[B1WC] CaRhO6Br [P312], under biaxial strain of +2.4% in the (0001) plane: calculated direct gap Eg,dir = 2.450 eV
[PBEsol+SOC] Fe-Pd-In compound FePd4In5 [P4/mmm]: net spin moment = 0.2 μ_B/atom
[PBEsol] LaCdPb [P63mc]: calculated VBM–CBM gap = 0.0 eV
[EAM (force field)] PtPd7 [Cmmm], +3% uniaxial strain along [001]: volume per atom = 15 Å³/atom